According to r²SCAN, Ti$_5$Co$_7$ intermetallic [#164] has a single-crystal elastic constant C11 of 255 GPa, a single-crystal elastic constant C12 of 135 GPa, a single-crystal elastic constant C13 of 107 GPa, a single-crystal elastic constant C33 of 261 GPa, a single-crystal elastic constant C44 of 36.6 GPa and a single-crystal elastic constant C14 of 15.1 GPa.
At the r²SCAN level, W$_3$B (tungsten boride) [#63] shows a single-crystal elastic constant C44 of 129 GPa, a single-crystal elastic constant C55 of 212 GPa and a single-crystal elastic constant C66 of 166 GPa.
At the r2SCAN+rVV10 level, BiAlSe$_3$ (bismuth aluminum selenide) [#40] (remark: elastically unstable) shows a ρ$_{calc}$ of 5.38 g cm⁻³.
According to r2SCAN+U, Li$_2$AcPuO$_6$ (lithium actinium plutonium oxide) [#148] has a shortest Li–O bond length of 1.96 Å, a shortest Pu–O bond length of 2.00 Å and a shortest Ac–O bond length of 2.51 Å.
According to r2SCAN+U, CaCu$_3$O$_4$ (calcium copper oxide) [#65] has a number of electrons in occupied 3d states per Cu atom of 9.2, a copper 3d band centre (filled states only, valence band top at zero) of -3.98 eV, a number of electrons in occupied 2p states per O atom of 5.2 and an oxygen 2p band centre (filled states only, valence band top at zero) of -3.14 eV.
According to r2SCAN+rVV10, LaHCl$_2$ [#194] has a m$_e$* of 3.60 m₀.
At the r²SCAN level, Ca2LaGeS4Cl3 [Cmc21] shows a hole effective mass along the c axis of 1.5 m₀ and a m$_h$* along a of 18 m₀.
At the r2SCAN+rVV10 level, C$_8$H$_6$BrCl$_3$O [#2] shows a single-crystal elastic constant C24 of -2.7 GPa, a single-crystal elastic constant C25 of 0.1 GPa, a single-crystal elastic constant C26 of -1.0 GPa, a single-crystal elastic constant C34 of 2.2 GPa, a single-crystal elastic constant C35 of -0.8 GPa and a single-crystal elastic constant C36 of -1.3 GPa.